{"formula": "zinc-blende GaAs", "sg": "F-43m", "case": "interstitial Al, charge +3", "xc": "DFT (r2SCAN)", "Al–As distance to the 4 nearest As neighbors [angstrom]": 2.48, "harmonic aluminum–arsenic stretch constant for the 4 closest arsenic atoms [eV/Å²]": 4.6, "Al–Ga distance to the 6 nearest Ga neighbors [angstrom]": 2.98, "harmonic aluminum–gallium stretch constant for the 6 closest gallium atoms [eV/Å²]": 1.7}